Calculated properties

| formula | symmetry | case | theory | remark | result |
|---|---|---|---|---|---|
| IrRhCoCu | P3m1 | Ni substituting for Co, 1 in 9 | DFT-PBEsol | - | N(E) within ~0.4 eV of EF 1.052 states/eV per atom; near-EF spin polarization 1.49 %; total magnetic moment per cell 24.24 μ_B; highest spin magnetic moment among all atomic sites 1.872 μ_B |
| Cu₃SbS₄ | P4̄3m, #215 | As_S defect, 6.25% As substitution | OFR2 | - | N(E) within ~0.4 eV of EF 0.400 states/eV per atom |
| Au | Im3̄m, #229 | - | DFT-PBEsol | - | N(E) within ~0.4 eV of EF 0.274 states/eV per atom |
| Ta₄Ir₅ intermetallic | I4/mmm, #139 | - | r2SCAN+SOC | doubtful: the cell's symmetry or starting geometry may have kept it from a lower structure | N(E) within ~0.4 eV of EF 0.596 states/eV per atom |
| TiAgAl₂ intermetallic | P4/mmm, #123 | Ti_Ag× defect, supercell size: 32 atoms | DFT-r2SCAN | - | N(E) within ~0.4 eV of EF 0.547 states/eV per atom |
| CaPtSiGe₂ | I4mm, #107 | - | DFT-r2SCAN | - | N(E) within ~0.4 eV of EF 0.294 states/eV per atom |
| Zr2Ti6Si7Ge | Cm | neutral Zr-on-Ti antisite (site 5 of 5), 32-atom cell | DFT (LDA) | - | N(E) within ~0.4 eV of EF 0.396 states/eV per atom |
| LaZnRhGe₂ (lanthanum zinc rhodium germanide) | I4̄m2, #119 | V_Rh× defect, supercell size: 25 atoms | DFT-PBEsol | - | N(E) within ~0.4 eV of EF 0.441 states/eV per atom |
| PtCu₆ intermetallic | R3̄, #148 | - | DFT-HSE06 | - | N(E) within ~0.4 eV of EF 0.236 states/eV per atom |
| Mn3Fe2Ge3 | P63/mcm | Mo substituting for Fe, 1 in 8 | DFT-r2SCAN | - | N(E) within ~0.4 eV of EF 0.439 states/eV per atom; near-EF spin polarization -33.87 %; total magnetic moment per cell 56.72 μ_B; highest spin magnetic moment among all atomic sites 3.599 μ_B |
| Sr₂Ir₄SnSb₃ (strontium iridium tin antimonide) | P4̄m2, #115 | - | r2SCAN+SOC | - | N(E) within ~0.4 eV of EF 0.509 states/eV per atom |
| Pd7SnP2Te2 | I4/mmm | Sb substituting for Te, 1 in 4 | mBEEF | doubtful: the average over energy may be far from the value at the Fermi level itself, and can even change the other way | N(E) within ~0.4 eV of EF 0.377 states/eV per atom |
| RuAl₅ intermetallic | I4/mcm, #140 | Alᵢ× defect, supercell size: 24 atoms | DFT-PBEsol | - | N(E) within ~0.4 eV of EF 0.408 states/eV per atom |
| CuIn intermetallic | P6₃/mmc, #194 | - | r2SCAN+SOC | doubtful | N(E) within ~0.4 eV of EF 0.378 states/eV per atom |
| HfPtPd₂Te₈ (hafnium platinum palladium telluride) | P3m1, #156 | Teᵢ× defect, supercell size: 36 atoms | DFT (LDA) | - | N(E) within ~0.4 eV of EF 0.425 states/eV per atom |
| Ti₆Bi₂N (titanium bismuth nitride) | P3̄m1, #164 | - | DFT-PBEsol | - | N(E) within ~0.4 eV of EF 1.058 states/eV per atom |
| Pt2CuZn | P4/mmm | Li substituting for Cu, 1 in 8 | HISS | - | N(E) within ~0.4 eV of EF 0.253 states/eV per atom |
| YCu2Zn | Pnma | neutral Y-on-Cu antisite (9-fold site), 32-atom cell | DFT-r2SCAN | - | N(E) within ~0.4 eV of EF 0.500 states/eV per atom |
| WCrB | Pnma | neutral W vacancy, 24-atom cell | DFT-PBEsol | - | N(E) within ~0.4 eV of EF 0.578 states/eV per atom |
| MgAuP (magnesium gold phosphide) | P3m1, #156 | V_P× defect (7-fold site), supercell size: 24 atoms | DFT-PBEsol | doubtful | N(E) within ~0.4 eV of EF 0.212 states/eV per atom |
| Rh₅PtAl₆ intermetallic | C2/m, #12 | Sn_Al defect (next to 6 Al, 1 Pt and 7 Rh), 1 in every 18 substituted | DFT-HSE06 | - | N(E) within ~0.4 eV of EF 0.217 states/eV per atom |
| La₄BiAs₂Te | P2/m, #10 | - | DFT-HSE06 | - | N(E) within ~0.4 eV of EF 0.276 states/eV per atom |
| Zr₆NiSi₅ (zirconium nickel silicide) | C2/m, #12 | two solute atoms near each other | DFT-PBEsol | - | N(E) within ~0.4 eV of EF 0.591 states/eV per atom |
| Rh₅NiS₈ (rhodium nickel sulfide) | I4̄m2, #119 | - | MS-PBEl | - | N(E) within ~0.4 eV of EF 0.542 states/eV per atom |